Computed values

Crystal	Symmetry	System	Method	Remark	Result
(11-20) GaNbTi surface	P63/mmc	-	RPBE	-	RPBE adsorption energy of Cl -2.35 eV
γ-TiAl	P4/mmm	(101) surface, slab: large	RPBE	-	RPBE adsorption energy of Cl -1.98 eV; adsorption energy of OH calculated with the RPBE functional -1.70 eV; E_ads(Cl) − E_ads(OH) (RPBE) -0.281 eV
(111) Al3Si surface	Pm-3m	-	RPBE	-	RPBE adsorption energy of Cl -1.096 eV
Al5Si	Cmmm	(131) surface	RPBE	-	RPBE adsorption energy of Cl -1.083 eV
Mg3PdCu	Cmcm	(010) surface	RPBE	-	RPBE adsorption energy of Cl -1.899 eV
AgCu4Zr	F-43m	-	RPBE	−2.01 eV on another face	RPBE adsorption energy of Cl -1.45 eV
(110) Fe2Sr2O7 surface	Fd-3m	-	RPBE	-	RPBE adsorption energy of Cl -0.08 eV
(10-11) Zn17Y2 surface	R-3m	slab: large	RPBE	relaxed again to a volume 8% larger than its try's	RPBE adsorption energy of Cl -1.52 eV
(11-20) GaCo4Ti3 surface	R-3m	slab: large	RPBE	-	RPBE adsorption energy of Cl -1.99 eV; adsorption energy of OH calculated with the RPBE functional -1.48 eV; E_ads(Cl) − E_ads(OH) (RPBE) -0.513 eV
(001) Co2HoSi2 surface	I4/mmm	-	RPBE	-	RPBE adsorption energy of Cl -2.239 eV
(110) Ag2Mg4Sr surface	I4/mmm	slab: large	RPBE	-	RPBE adsorption energy of Cl -2.32 eV; adsorption energy of OH calculated with the RPBE functional -1.68 eV; E_ads(Cl) − E_ads(OH) (RPBE) -0.641 eV
(001) RuCaO4 surface	I41/a	slab: large	RPBE	relaxed again to a volume 10% larger than its try's	RPBE adsorption energy of Cl 0.39 eV
In2Mg7	C2/m	slab: large	RPBE	-	RPBE adsorption energy of Cl -1.75 eV; adsorption energy of OH calculated with the RPBE functional -1.56 eV; E_ads(Cl) − E_ads(OH) (RPBE) -0.189 eV
(10-10) zeta-Sn3Cu10 surface	P63/m	slab: large	RPBE	-	RPBE adsorption energy of Cl -0.91 eV
(010) CoFe2B2 surface	Cmmm	slab: large	RPBE	-	RPBE adsorption energy of Cl -1.75 eV
(110) In3Mg2Dy surface	P4/mmm	slab: large	RPBE	-	RPBE adsorption energy of Cl -1.94 eV; adsorption energy of OH calculated with the RPBE functional -1.33 eV; E_ads(Cl) − E_ads(OH) (RPBE) -0.609 eV